First-principles data

At the PBE level, Li5BrCl4 (Cmc21) shows a formation enthalpy of -1.8 eV atom⁻¹.
According to r²SCAN+rVV10, Hf2CBr2 (No. 166) has a formation enthalpy of -1.4 eV atom⁻¹.
According to r²SCAN+U, NiPtO2(OH)2 (No. 43) has a formation enthalpy of -1.1 eV atom⁻¹.
According to r²SCAN, CaBe4CN2 (No. 166) has a formation enthalpy of -0.8 eV atom⁻¹.
At the r²SCAN+rVV10 level, CaHBO3 (No. 4) shows a formation enthalpy of -2.6 eV atom⁻¹.
According to r²SCAN0, Be2ZrF8 (No. 87) has a formation enthalpy of -3.8 eV atom⁻¹.
According to PBEsol, LuPtAl2 (Cmcm) has a formation enthalpy of -1.0 eV atom⁻¹.
At the r²SCAN+rVV10 level, RbLuO2 (No. 166) shows a formation enthalpy of -3.0 eV atom⁻¹.